Within HSE06 ΔSCF on r²SCAN+rVV10 geometries, a surface Hf atom (bonded to 6 O, and to O of the adsorbate; 1.4 Å below the adsorbate-free surface's top heavy atom; one of 3 alike) beside intact adsorbed dicobalt hexacarbonyl tert-butylacetylene on bare monoclinic HfO2(-111) (coverage 0.76 per nm²) (remark: its lab check passed, but had no case like this; its calibration, in a metal, may not carry over; at best metastable, as a reacted form is lower; less sure, as electrons probably drifted into a level that the hole pulls down; less sure for a transition metal in a compound) is found to have a Hf 4f7/2 core ionization energy (relative to the vacuum level of the surface with no adsorbate, calibrated using one experimental peak) of 21.67 eV.